First-principles data

Formula  Space group  System  Functional  Remark  Result
monoclinic ZrO$_{2}$  P2$_{1}$/c, #14  H at an interstitial site adjacent to H at an interstitial site, charge -1, spin 1/2, about C1 symmetry, nucleus: Zr with 7 O at 2.08 to 2.26 Å, 3.24 Å from the atom with the most spin  DD-PBE0 on HSE06 geometries  not checked against measurements; this charge is never the stable one  ⁹¹Zr nuclear quadrupole coupling constant (NQCC) -13.8 MHz
ordered Hf$_{0.5}$Zr$_{0.5}$O$_{2}$  Pc, #7  C dopant on an O site adjacent to an O vacancy defect, polar orthorhombic phase, Hf and Zr in alternate (001) planes, charge +3, spin 1/2, on the O site with 1 Hf and 2 Zr at a mean 2.11 Å and the O site with 2 Hf and 1 Zr at a mean 2.11 Å, about C1 symmetry, nucleus: Zr with 6 O at 2.04 to 2.28 Å and 1 C at 2.27 Å, 2.27 Å from the atom with the most spin  HSE  -  ⁹¹Zr nuclear quadrupole coupling constant (NQCC) -63.7 MHz; EFG asymmetry parameter η 0.82; atomic spin population (Voronoi partitioning) 0.052 electrons; local s-channel spin population (PAW-sphere projection) 0.003 electrons; N$_{p}$↑ − N$_{p}$↓ in the atom's PAW sphere 0.002 electrons; integrated d spin density inside the atomic PAW sphere 0.037 electrons